## Li2BaSiSe4 in I-42m, (110) surface
r2SCAN results
surface energy: 0.44 J/m²